Computed values

At the EAM (force field) level, Ni<sub>2</sub>Cu<sub>3</sub> in R-3m, #166 shows a mean atomic volume of 11.5 A^3/atom.